Computed values

r2SCAN gives a neutral mercury antisite on the copper site in CuHgF5 (P-1) (28-atom cell) (remark: doubtful: the moment doesn't fit the electron count, so bands are partly filled on this k-mesh) a total spin magnetic moment of the cell of 1.726 μB and a highest spin moment of any atom of 1.047 μB.
r2SCAN+rVV10 predicts that a substitutional iron impurity at the ruthenium site in NaBa3RuO6 (R-3c) (1 in 4) (remark: not the ground state) has a total spin magnetic moment of the cell of 12 μB and a highest spin moment of any atom of 2.558 μB.